Simulation summary

| crystal | symmetry | case | method | remark | enthalpy of formation [eV per atom] | lab value |
|---|---|---|---|---|---|---|
| 1T-PtSe2 | P-3m1 | sheet, 1 layer | PET-OMat-S (machine-learned potential) | doubtful: it includes the strain energy of another functional's geometry | -0.39 | - |
| ordered Sc0.75Al0.25N | P21/m | - | PET-OMat-S+D3(BJ) (machine-learned potential) | - | -1.89 | - |
| ordered Na0.5Li0.5Ta0.5Nb0.5O3 | R3 | - | optB88-vdW | doubtful: it includes the strain energy of another functional's geometry | -2.93 | - |
| ordered Sn0.5Ge0.5Se0.5Te0.5 | Amm2 | - | RPBE | doubtful: it includes the strain energy of another functional's geometry | -0.16 | - |
| ordered Mo0.5W0.5Si2 | Cmmm | - | PET-OMat-S (machine-learned potential) | - | -0.41 | - |
| ordered Sn0.5Ge0.5Se | P21/m | - | rev-vdW-DF2 | - | -0.35 | - |
| ordered Ba0.25Sr0.75SnO2 | P1 | - | DFT (PBEsol) | - | -2.10 | - |
| titanium aluminide | P4/nmm | - | r2SCAN meta-GGA | - | -0.19 | TiAl (P4/mmm): formation enthalpy -75.32 kJ/mol |
| Cu2Al3 | P-3m1 | - | PET-OMAD-S (machine-learned potential) | - | -0.17 | - |
| Sn2Si2S2TeSe5 | - | sheet | PET-OMat-S (machine-learned potential) | - | -0.27 | - |
| Ga3P2As | P3m1 | - | DFT (PBEsol) | - | -0.37 | - |
| PdPt7GeSi7 | P1 | - | PET-MAD-S 1.6 (machine-learned potential) | - | -0.65 | - |